crystal; system; theory; remark; binding energy of the Ni 2p3/2 photoemission line (zero at the Fermi level, calibrated using one measured line) [eV]; nickel 2p3/2 core-electron binding energy shift (ΔCEBE) from the same level in the substrate [eV]
NiAl(110) (clean surface); "surface Ni atom (bonded to 6 Al and 3 Ni, and to N of the adsorbate; 0.2 Å below the adsorbate-free surface's top heavy atom; one of 2 alike) beside reacted NF3 (split into N (on Al and Ni) and 3 × F (on Al)), areal coverage of 1.08 per square nanometer"; RPBE ΔSCF on r²SCAN+rVV10 geometries; "its lab check passed, but had no case like this; other products may be lower"; 852.64; -0.23